Calculated properties

According to rev-vdW-DF2//r2SCAN+rVV10, adsorbed H₂ on a hydroxylated monoclinic HfO₂(-111) slab with 2.3 terminal OH, 2.3 bridging OH and 2.3 H₂O per square nanometre (coverage 0.76 × 10¹⁴ cm⁻², molecular state) (remark: not checked against measurements) has an adsorption energy (negative if bound) of -0.10 eV.
According to binary-encounter-Bethe (BEB) theory on Hartree-Fock orbitals with an ωB97M-V threshold, gaseous Hf(CH2Ph)Cl3 (name: (benzyl)trichlorohafnium) (remark: not checked against measurements; Hartree-Fock's electronic state may differ from DFT's) has a total electron-impact ionization cross section at 70 eV of 26.9 Å², a total electron-impact ionization cross section at 100 eV of 26.2 Å², a total electron-impact ionization cross section at 200 eV of 20.6 Å², a total electron-impact ionization cross section at 500 eV of 12.0 Å² and a total electron-impact ionization cross section at 1000 eV of 7.27 Å².
According to PBEsol, the Si adatom on Rh/Si-terminated MnP-type RhSi(010) (ideal cut) (remark: the same calculation in r2SCAN missed its lab check on pure metals' adatoms) has a migration barrier (along [100]) of 1.12 eV, an activation energy of diffusion, formation plus migration (along [100], stoichiometric crystal at 300 °C) of 1.51 eV, a migration barrier (across [100]) of 1.21 eV and an activation energy of diffusion, formation plus migration (across [100], stoichiometric crystal at 300 °C) of 1.60 eV.
At the ωB97M-V//ωB97X-D3(BJ) level, an intermediate in the insertion ZrF₄(g) + SiH₂(g) → Zr(SiH₂F)F₃(g) (singlet state, old and new bonds both present) (remark: not checked against measurements) shows an enthalpy at 298 K relative to the separated reactants of -103.0 kJ/mol.
According to r2SCAN+rVV10, the reaction BCl* → B* + Cl* (decomposition of an adsorbed fragment; the group's Cl moves to a surface Si atom that is bonded to its site) bridging neighbouring atoms of two dimers in one row (Si and Si) on otherwise clean Si(001)-2×1 (2.36 nm² cell) (remark: the surface rearranged as it relaxed) has a Cl-Si distance at the transition state (a bond that the reaction forms) of 2.30 Å, a B-Cl distance at the transition state (a bond that the reaction breaks) of 2.14 Å and a lower bound on the transition state's imaginary frequency of 184 cm-1.
At the PBEsol ΔSCF on r2SCAN+rVV10 geometries level, a surface Ru atom (bonded to 9 Ru, and to Cl of the adsorbate; 1.2 Å below the adsorbate-free surface's top heavy atom; one of 2 alike) beside intact adsorbed MoO2Cl2 on Ru(0001)-(2×2) with 0.25 ML of O in hcp sites (adsorption density 0.99 nm⁻²) (remark: its lab check passed, but had no case like this; at best metastable, as a reacted form is lower) shows a core-level Ru 3d5/2 binding energy (from the Fermi level, calibrated to one measured line) of 279.76 eV and a core-level Ru 3d5/2 binding-energy shift (relative to the substrate's own line) of -0.23 eV.
According to transition-state theory on PBEsol with r2SCAN+rVV10's prefactor, a Si adatom on Cu(100) (remark: the same calculation in r2SCAN+rVV10 missed its lab check on barriers; the prefactor is assumed, and may be tenfold off) has a rate per path of exchange with a surface atom (25 °C) of 240 s⁻¹, a rate per path of exchange with a surface atom (100 °C) of 30000 s⁻¹, a rate per path of exchange with a surface atom (250 °C) of 7.7e+06 s⁻¹ and a rate per path of exchange with a surface atom (400 °C) of 1.6e+08 s⁻¹.
At the RPBE on rescaled rev-vdW-DF2 geometries level, Al/Ru-terminated RuAl(110) with one Ru atom 2.1 Å below the surface replaced by Cu (remark: the same calculation in rev-vdW-DF2 missed its lab check on pure metals) shows a substitution energy (Cu taken from solid Cu, Ru returned to solid Ru) of 0.19 eV and a segregation energy (from the like site 4.2 Å deep, negative if this site is favored) of -0.14 eV.
According to dielectric-dependent range-separated hybrid r2SCAN, Nb-for-W substitution in a freestanding 2H-phase WTe₂ monolayer (remark: depends on the cell's size; a charge is only barely stable; such values missed their lab check) has a transition level above valence band (+1/0) of 0.07 eV, a transition level below conduction band (+1/0) of 1.83 eV and a transition level relative to the vacuum level (+1/0) of -5.13 eV.
According to r2SCAN on r2SCAN+rVV10 geometries, one Cl2 molecule in Si₄O₅N₂ in the amorphous state (most stable site in a single supercell, center 2.42 Å from the nearest unperturbed host atom, shortest guest–host distance d(Cl–O) = 2.84 Å) (remark: not checked against measurements; a learned potential made the glass; for the intact gas, which may also react with the glass) has a solution energy (from the free gas, negative if bound) of 0.35 eV.
According to PBEsol, antipolar orthorhombic (Pbca) ZrO2 with Dy on 6.25% of the cation sites and compensating vacancies on 1.56% of the O sites (stress-free, one quasi-random Zr30Dy2O63 cell) (remark: not checked against measurements) has a shortest edge of the pseudocubic cell of 5.040 Å, a middle edge of the pseudocubic cell of 5.101 Å and a longest edge of the pseudocubic cell of 5.260 Å.
At the ωB97M-V/SMD//B3LYP-D4 level, the second transition state in the aqueous cleavage of the B-O bond of B(OH)2-OSi(OH)3 (a cluster model of borosilicate glass) by water (helped by acetic acid) (3 further explicit waters, etchant at 1 mol/L, associative path; at this point: 2 H transfers) shows a B-O Wiberg bond order (bond to the leaving group) of 0.60, an intrinsic atomic orbital charge on the central B of 0.89 e and an intrinsic atomic orbital charge on the leaving O of -0.80 e.
At the RPA+rSE@PBEsol//r2SCAN+rVV10 level, H-capped diamond(111) (one H on every first-layer C) with adsorbed SiCl₄ (coverage 1.14 × 10¹⁴ cm⁻², molecular state) (remark: not checked against measurements) shows an adsorption energy (negative if bound) of -0.31 eV.
According to HSE06 on r2SCAN geometries, a Ga atom (bonded to 4 O; 3.15 Å from the defect) at an O vacancy holding two H (charge +2; as one H on metal and a hydroxyl; the missing O was bonded to 3 In; nearest metals In at 2.1 Å, In at 2.5 Å, Zn at 2.8 Å, In at 2.9 Å and Zn at 3.4 Å) in In-Ga-Zn oxide (amorphous, 4:2:3 metal atomic ratio) (remark: such values missed their lab check; a learned potential made the glass) has a quadrupole coupling C_Q of ⁷¹Ga of -14.6 MHz.
At the r²SCAN level, chlorine trapped by the copper vacancy in tetragonal copper dialuminide in I4/mcm, #140 (remark: not checked against measurements) shows a log10 of the vacancies per host atom needed to trap half of the Cl (100 °C) of -11.4, a log10 of the vacancies per host atom needed to trap half of the Cl (400 °C) of -7.0 and a log10 of the vacancies per host atom needed to trap half of the Cl (800 °C) of -5.0.
At the HISS level, interstitial Fe in α-quartz SiO2 in P3221 (net spin 3 μB at charge +1 and 4 μB at charge 0, in a metastable form at charge 0) (remark: this method missed its lab check) shows a transition level above valence band (+1/0) of 7.69 eV and a transition level below conduction band (+1/0) of 1.29 eV.
According to r2SCAN+rVV10, CHF₃ adsorbed on H-terminated Ge(100)-(2×1) with one H per dimer atom (coverage 0.78 × 10¹⁴ cm⁻², molecular state) has a shortest nonbonded distance from adsorbate F to surface Ge of 3.41 Å, a largest change in C-F bond length on adsorption of 0.006 Å and a largest change in C-H bond length on adsorption of 0.000 Å.
At the r²SCAN level, O-terminated fcc Ir(111) (ordered 1×1 adlayer, θ = 1 ML) (primitive 2D unit cell of the surface) (remark: not checked against measurements; the layer's order was imposed; the layer has no moiré or disorder to scatter from) shows a fraction of electrons reflected into another band of 0.36.
According to r2SCAN+rVV10, vacancy-compensated Sc-doped ZrO₂ in the antipolar Pbca structure, 18.8% Sc on cation sites, 4.69% V_O on O sites (relaxed lattice parameters and positions (zero stress), one Zr₂₆Sc₆O₆₁ SQS, no configurational averaging) has a volume per cation site of 33.37 Å³.
According to HSE06 + transition-state theory with a kT/h prefactor, oxygen vacancy (V_O) close to the interface between amorphous HfO₂ and amorphous InGaZn₄O₇ (1.0 Å into the amorphous HfO2 from interface 1, total charge +2, reaction: H in the O vacancy + H on a nearby anion → the vacancy + H2) (remark: one path at one site in one model; an end point may not be fully relaxed; not checked against measurements) has a log10 of the zero-point-corrected forward rate per second (at 125 °C) of 9.2 and a log10 of the zero-point-corrected forward rate per second (at 400 °C) of 10.9.
At the binary-encounter-Bethe (BEB) theory on Hartree-Fock orbitals with an ωB97M-V threshold level, gaseous AsH2(SH) (name: (sulfanyl)arsine) (remark: not checked against measurements) shows a total electron-impact ionization cross section at 10 eV of 0.126 Å², a total electron-impact ionization cross section at 12 eV of 0.942 Å², a total electron-impact ionization cross section at 15 eV of 2.30 Å², a total electron-impact ionization cross section at 20 eV of 4.64 Å², a total electron-impact ionization cross section at 30 eV of 7.36 Å² and a total electron-impact ionization cross section at 50 eV of 9.03 Å².
According to ωB97M-V//ωB97X-D3(BJ), the gas-phase dissociative ionization e⁻ + Hf(vinyl)4 → Hf(vinyl)3⁺ + C2H3 + 2 e⁻ (remark: not checked against measurements) has a thermochemical threshold energy at 0 K of 9.34 eV.
At the harmonic transition-state theory on r2SCAN+rVV10//rev-vdW-DF2 level, the reaction Hf(MeCp)(NH2)* → Hf(MeCp)(NH)* + H* on Hf/N-terminated HfN(100) (remark: the same calculation in rev-vdW-DF2 missed its lab check on barriers; the program warned about an electronic state; the barrier may be too low, as DFT didn't follow the whole path) shows a log10 of the forward rate constant in s⁻¹ (200 °C) of 6.2, a log10 of the forward rate constant in s⁻¹ (300 °C) of 7.3, a log10 of the forward rate constant in s⁻¹ (400 °C) of 8.1 and a log10 of the backward rate constant in s⁻¹ (300 °C, per site at unit coverages) of 2.2.
According to r2SCAN+rVV10 with HSE06 band edges, an iron atom occupying a molybdenum lattice site (Fe_Mo) in 2H-moly disulfide in P6₃/mmc, #194 (remark: a charge may not be stable; a further charge may be stable; this method missed its lab check) has a lowest stable charge of -2 e.
According to r2SCAN with spin–orbit coupling, HfCoP in Pnma (r2SCAN structure, axes b < a < c) (remark: its Fermi surface is small, so slight doping could change this greatly) has a product ρλ of resistivity and mean free path (constant mean free path, along a) of 214 ×10⁻¹⁶ Ω m², a product ρλ of resistivity and mean free path (constant mean free path, along b) of 116 ×10⁻¹⁶ Ω m², a product ρλ of resistivity and mean free path (constant mean free path, along c) of 188 ×10⁻¹⁶ Ω m² and a product ρλ of resistivity and mean free path (constant mean free path, from the conductivity's mean over directions) of 161 ×10⁻¹⁶ Ω m².
At the r²SCAN level, an O atom (bonded to 4 In; 3.72 Å from the defect) at interstitial H (charge -1; as a hydroxyl; nearest metals In at 2.7 Å, In at 2.7 Å, In at 3.0 Å, In at 3.3 Å and In at 3.5 Å) in In-Ga-Zn oxide (amorphous, 3:1:1 metal atomic ratio) (remark: such values missed their lab check; a learned potential made the glass; it may ionize in a larger cell; metals trap two of the electrons, and in HSE06 such forms are almost never as stable as charge +1) shows a quadrupole coupling C_Q of ¹⁷O of 2.81 MHz and a field-gradient asymmetry η of 0.21.
According to r2SCAN+rVV10, the reaction HfCl4 → HfCl3* + Cl* at a full inhibitor layer of benzotriazole (bound by benzotriazole → C6H5N3*; 2.0 per nm²) on bare W(110) (1.48 nm² cell) has a Bader charge of the reacting W atom at the transition state of 0.33 e, a Bader charge of the reacting Hf atom at the transition state of 2.45 e and a Bader charge of the reacting Cl atom at the transition state of -0.69 e.
At the r2SCAN+rVV10 level, a H adatom on Ti(0001) (remark: not checked against measurements) shows an adsorption energy from the free atom (negative if bound) of -3.536 eV.
According to B2GP-PLYP-D3(BJ)//ωB97X-D3(BJ), gaseous RhCp(C4H6) (name: (butadiene)(cyclopentadienyl)rhodium) (remark: not checked against measurements) has a vertical ionization energy of 7.28 eV and an adiabatic ionization energy of 6.86 eV.
According to r2SCAN+rVV10, polar orthorhombic (Pca21) Hf₀.₅Zr₀.₅O₂ with La on 6.25% of the cation sites and compensating vacancies on 1.56% of the O sites ((111) layer biaxially strained by -3%, one Hf₁₅Zr₁₅La₂O₆₃ quasirandom cell, no configurational averaging) has a density of 8.326 g/cm³ and an effective polar phonon frequency of 297 cm-1.
At the LDA level, polar orthorhombic (Pca21) ZrO2 with Y on 6.25% of the cation sites and compensating vacancies on 1.56% of the O sites, with the dopants filling adjacent cation planes in turn, normal to the polar phase's c axis (stress-free, Zr30Y2O63 cell, uniform polarization reversal with the polar and spacer layers swapping roles) (remark: the same calculation in r2SCAN+rVV10 missed its lab check; real films switch at far lower fields) shows an intrinsic coercive field from the path's steepest slope (forward) of 9.2 MV/cm and an intrinsic coercive field from the path's steepest slope (backward) of 5.2 MV/cm.
According to HSE06, tetragonal (P42/nmc) ZrO2 with La on 12.5% of the cation sites and compensating vacancies on 3.12% of the O sites, with the dopants clustered on neighbouring sites (unstrained Zr₂₈La₄O₆₂ supercell) (remark: not checked against measurements; the tetragonal cell is distorted, and is tetragonal only on average) has a shortest edge of the pseudocubic cell of 5.160 Å, a middle edge of the pseudocubic cell of 5.171 Å and a longest edge of the pseudocubic cell of 5.247 Å.